Simulation summary

OH-terminated α-cristobalite SiO2(101) bearing 4.9 single Si–OH groups per square nanometer, C atom (in a molecule with no bond to the surface; bonded to 3 H and O) of intact adsorbed SiMe3(OMe), coverage 0.61 × 10¹⁴ cm⁻²
functional: HSE06 ΔSCF on r2SCAN+rVV10 geometries
remark: its lab check passed, but had no case like this
C 1s BE (vs. E_vac of the adsorbate-free surface, one-point calibration to experiment): 292.09 eV

bare CoSi2(111), ending in a Si-Co-Si trilayer, C atom (in C2H6N; bonded to 3 H and N; one of 2 alike) of reacted Ta(NMe2)5 (split into C8H24N4Ta (on Co and Si) and C2H6N (on Si)), coverage 0.91 per nm²
functional: RPBE ΔSCF on r2SCAN+rVV10 geometries
remark: its lab check passed, but had no case like this; other products may be lower
C 1s core-electron binding energy (CEBE) from E_F on a scale anchored to one measured line: 285.24 eV

(OH + H)/Si(100)-(2×1) (one pair per dimer, all OH on one side of the row), C atom (in C5H8O2; bonded to 3 H and C; one of 2 alike) of reacted acetylacetone (enol) (inserted into a surface Si-Si bond), coverage 0.85 × 10¹⁴ cm⁻²
functional: PBEsol ΔSCF on r2SCAN+rVV10 geometries
remark: other products may be lower
C 1s BE (vs. E_vac of the adsorbate-free surface, one-point calibration to experiment): 289.01 eV

pristine Mo(110), C atom (in C12H11Mo; bonded to 2 C and Mo, and to 2 Mo of the surface) of reacted Mo(C6H6)2 (split into C12H11Mo (on Mo) and H (on Mo)), coverage 0.89 × 10¹⁴ cm⁻²
functional: r2SCAN ΔSCF on r2SCAN+rVV10 geometries
remark: its lab check passed, but had no case like this; other products may be lower
C 1s core-electron binding energy (CEBE) from E_F on a scale anchored to one measured line: 284.19 eV

hydroxyl-covered monoclinic HfO2(-111) with OH densities of 2.3 nm⁻² (terminal) and 2.3 nm⁻² (bridging), C atom (bonded to 3 H and Si; one of 3 alike) of intact adsorbed SiMe3Cl, coverage 0.76 × 10¹⁴ cm⁻²
functional: HSE06 ΔSCF on r2SCAN+rVV10 geometries
remark: its lab check passed, but had no case like this; at best metastable, as a reacted form is lower
C 1s BE (vs. E_vac of the adsorbate-free surface, one-point calibration to experiment): 289.57 eV

bare (0001) surface of α-Al2O3, C atom (bonded to 3 H and Pt; one of 3 alike) of intact adsorbed Pt(MeCp)Me3, coverage 0.73 × 10¹⁴ cm⁻²
functional: HSE06 ΔSCF on r2SCAN+rVV10 geometries
remark: its lab check passed, but had no case like this
C 1s BE (vs. E_vac of the adsorbate-free surface, one-point calibration to experiment): 289.43 eV

Ir(111) surface with a 1/4 ML (2×2) oxygen overlayer in fcc hollow sites, C atom (in C6H15O3Si; bonded to 2 H, O and C; C-O 1.45 Å, C-C 1.51 Å) of reacted Si(OEt)4 (split into C6H15O3Si (on Ir and O) and C2H5O (on Ir)), coverage 0.98 × 10¹⁴ cm⁻²
functional: PBEsol ΔSCF on r2SCAN+rVV10 geometries
remark: its lab check passed, but had no case like this; other products may be lower
C 1s core-electron binding energy (CEBE) from E_F on a scale anchored to one measured line: 285.74 eV

bare Cu(111), C atom (bonded to 3 H and N) of intact adsorbed MeNHNH2, coverage 1.14 per nm²
functional: PBEsol ΔSCF on r2SCAN+rVV10 geometries
remark: its lab check passed, but had no case like this; the hole is probably overscreened in this small cell
C 1s core-electron binding energy (CEBE) from E_F on a scale anchored to one measured line: 286.45 eV

a-InGaZnO4 functionalized with OH at 6.9 groups/nm², C atom (in C2H6GaO; bonded to 3 H and C) of the adsorbed product of the step O-GaEt2* + H2O → O-GaEt(OH)* + C2H6 (earlier: GaEt3 binds at O-H and loses Et as C2H6), coverage 0.86 × 10¹⁴ cm⁻²
functional: r2SCAN ΔSCF on r2SCAN+rVV10 geometries
remark: its lab check passed, but had no case like this; one small patch, and a learned potential made the glass; the surface is metastable, as it has a lower form; the product may have lower forms
C 1s BE (vs. E_vac of the adsorbate-free surface, one-point calibration to experiment): 290.10 eV

pristine (001) facet of C54-type TiSi2, C atom (bonded to 2 C and O, and to Si of the surface) of intact adsorbed acetylacetone (enol), coverage 0.64 × 10¹⁴ cm⁻²
functional: RPBE ΔSCF on r2SCAN+rVV10 geometries
remark: its lab check passed, but had no case like this; the thin slab distorts; the surface is metastable, as it has a lower form
C 1s core-electron binding energy (CEBE) from E_F on a scale anchored to one measured line: 286.03 eV

(0001) face of beta-Si3N4 bearing 6.0 NH2 and 6.0 NH species per square nanometre, C atom (bonded to 2 H, C and Ga; one of 3 alike) of intact adsorbed GaEt3, coverage 0.67 × 10¹⁴ cm⁻²
functional: r2SCAN ΔSCF on r2SCAN+rVV10 geometries
remark: its lab check passed, but had no case like this
C 1s BE (vs. E_vac of the adsorbate-free surface, one-point calibration to experiment): 287.30 eV

clean (010) surface of β-Ga2O3, C atom (in C3H9Si; bonded to 3 H and Si; one of 3 alike) of the adsorbed product of the step SiMe3(NMe2) → SiMe3* + NMe2*, coverage 0.73 × 10¹⁴ cm⁻²
functional: r2SCAN ΔSCF on r2SCAN+rVV10 geometries
remark: its lab check passed, but had no case like this; the surface is metastable, as it has a lower form; the product may have lower forms
C 1s BE (vs. E_vac of the adsorbate-free surface, one-point calibration to experiment): 289.92 eV

gaseous pentamethylcyclopentadiene (C5Me5H), C atom (bonded to 3 C; C-C 1.35 to 1.49 Å; one of 2 alike), isolated molecule
functional: PBEsol ΔSCF on r2SCAN+rVV10 geometries
vacuum-referenced C 1s core-level binding energy calibrated against one experimental peak: 289.72 eV
XPS chemical shift of C 1s vs. C bonded to 4 H in CH4(g): -1.12 eV

Ru(0001), with a quarter layer of O in hcp hollows (2×2), C atom (bonded to H and 2 C, and to Ru of the surface; C-C 1.42 to 1.46 Å, C-surface Ru 2.36 Å) of intact adsorbed thiophene, coverage 0.99 per nm²
functional: RPBE ΔSCF on r2SCAN+rVV10 geometries
remark: its lab check passed, but had no case like this; partly dissociated, with a bond stretched by over 18%; a bond of the surface opens
C 1s core-electron binding energy (CEBE) from E_F on a scale anchored to one measured line: 284.43 eV

gaseous tert-butanethiol (tBuSH), C atom (bonded to 3 H and C; one of 3 alike), isolated molecule
functional: PBEsol ΔSCF on r2SCAN+rVV10 geometries
vacuum-referenced C 1s core-level binding energy calibrated against one experimental peak: 290.61 eV
XPS chemical shift of C 1s vs. C bonded to 4 H in CH4(g): -0.23 eV

bare RuAl(110), C atom (bonded to 3 H and Ga, and to Ru of the surface; one of 2 alike) of intact adsorbed GaMe3, coverage 1.00 per nm²
functional: PBEsol ΔSCF on r2SCAN+rVV10 geometries
remark: its lab check passed, but had no case like this; at best metastable, as a reacted form is lower
C 1s core-electron binding energy (CEBE) from E_F on a scale anchored to one measured line: 283.45 eV

Ge(100)-p(2×2) (clean, buckled dimers), C atom (in CH3; bonded to 3 H, and to Ge of the surface) of reacted AlMe2Cl (split into CH3AlCl (on Ge) and CH3 (on Ge)), coverage 0.78 × 10¹⁴ cm⁻²
functional: HSE06 ΔSCF on r2SCAN+rVV10 geometries
remark: its lab check passed, but had no case like this; other products may be lower
C 1s BE (vs. E_vac of the adsorbate-free surface, one-point calibration to experiment): 288.41 eV

gaseous tris(methylcyclopentadienyl)scandium (Sc(MeCp)3), C atom (bonded to 3 H and C; one of 3 alike), in the isolated-molecule limit
functional: HSE06 ΔSCF on r2SCAN+rVV10 geometries
remark: its lab check passed, but lacked some of these elements
vacuum-referenced C 1s core-level binding energy calibrated against one experimental peak: 290.52 eV
XPS chemical shift of C 1s vs. C bonded to 4 H in CH4(g): -0.32 eV